Computed values

rock-salt CrN (Fm-3m), (001) surface, 18.2 Å film | DFT (LDA) (remark: not the ground state; doubtful: it includes the strain energy of another functional's geometry) | specific surface energy: 1.68 J m-2
Zr2AlC (11-20) surface (R-3m), 6.6 Å slab | DFT-r2SCAN | specific surface energy: 2.18 J m-2